Calculated properties

Al3Sc (Pm-3m), free-standing (111) nanofilm (thickness 3.07 nm), 13 atomic layers, with 3.5 O atoms/nm² adsorbed in an ordered layer on the top face, 300 K, current along [1-21]; RPBE on rescaled r2SCAN geometries (remark: not checked against measurements); width-normalized ballistic conductance at ΔE_F = -0.2 eV: 15.1 G₀/nm; width-normalized ballistic conductance at ΔE_F = -0.1 eV: 14.5 G₀/nm; width-normalized ballistic conductance at ΔE_F = +0.1 eV: 13.7 G₀/nm; width-normalized ballistic conductance at ΔE_F = +0.2 eV: 14.0 G₀/nm
α-Al2O3 (R-3c), Zn incorporated on the Al sublattice paired with N incorporated on the O sublattice, charge +1, spin 1/2, about C1 symmetry, nucleus: Al with 6 O at 1.83 to 1.99 Å, 2.87 Å from the atom with the most spin; HSE (remark: this charge is never the stable one; the isotropic part lacks core polarization); a_iso(²⁷Al): 14.2 MHz; ²⁷Al anisotropic hyperfine constant b (A∥ = a + 2b): 2.10 MHz
interstitial H near the nitrided SiO2/4H-SiC(11-20) interface, 0.2 Å into the 4H-SiC from interface 1, bonded to 1 N at charge +1, bonded to 1 Si at charge -1; r²SCAN (remark: one site in one model; shallow levels aren't counted); stable charge state in the p-type limit (E_F at the top of the 4H-SiC valence band): 1 e; stable charge state for E_F at the 4H-SiC conduction band minimum: -1 e
sublimation Zn3(C5H12N3)3(Et)3(s) → Zn3(C5H12N3)3(Et)3(g) (C5H12N3 has SMILES CN(C)C(=[N-])N(C)C), molecular crystal, space group P-1, 2 formula units per primitive cell; PBE0-D4//rev-vdW-DF2 (remark: the same calculation in rev-vdW-DF2 missed its lab check on differences between like compounds); static energy of sublimation ΔE_sub, phonons and molecular vibrations excluded: 145.4 kJ/mol; molar enthalpy of sublimation at T = 298 K, taken as the electronic sublimation energy minus 2RT: 140.5 kJ/mol; dispersion component (D4) of the static energy of sublimation: 166.5 kJ/mol
P–O bond cleavage in PH(O)(OCH2CH3)-OCH2CH3 via acid hydrolysis with H3O⁺ in water, 3 further explicit waters, etchant at 1 mol/L, associative path; DLPNO-CCSD(T)/CBS//B3LYP-D4 plus ωB97M-V/SMD solvation (remark: this method missed its lab check; probably too high, as the hydronium must stay beside the bond); relative Gibbs free energy of TS1 (P-O bond forming and 2 H transfers, 25 °C, separated reactants set to zero): 121.2 kJ/mol; ΔG_PC relative to isolated reactants (T = 25 °C): 26.5 kJ/mol
monoclinic ZrO2, Cl incorporated on the O sublattice paired with C incorporated on the O sublattice, charge -2, spin 1/2, on the O site with 4 Zr at a mean 2.21 Å and the O site with 3 Zr at a mean 2.09 Å, about C1 symmetry, nucleus: Cl with 3 Zr at 2.41 to 2.64 Å, 2 O at 2.63 to 2.69 Å and 1 C at 2.72 Å, part of the defect, 2.41 Å from the atom with the most spin; r2SCAN on HSE06 geometries (remark: the isotropic part lacks core polarization; in a test radical the isotropic part was over 25% off the all-electron value); ³⁵Cl isotropic hyperfine coupling constant: -1.99 MHz; anisotropic ³⁵Cl hyperfine parameter b (A∥ = a + 2b): -0.26 MHz
polar orthorhombic (Pca21) ZrO2 with Mg on 3.12% of the cation sites and W on 3.12% of the cation sites, stress-free, one quasi-random Zr30MgWO64 cell, lowest unconstrained path found for polarization reversal in 32 formula units; HSE06 on r2SCAN+rVV10 geometries; calculated bandgap (at the transition state): 4.49 eV
oxidation of the Si-Si bond in the silicon cluster model SiF3-SiH2SiH3 by H2O2 in aqueous solution, 3 further explicit waters, etchant at 1 mol/L, multistep oxidation; ωB97M-V/SMD//B3LYP-D4 (remark: this method missed its lab check; in ωB97M-V/SMD it lies below a neighboring minimum, so is no barrier from that side); Gibbs free energy change from the isolated reactants to the second transition state (hydrogen transfer) at 25 °C: 27.8 kJ/mol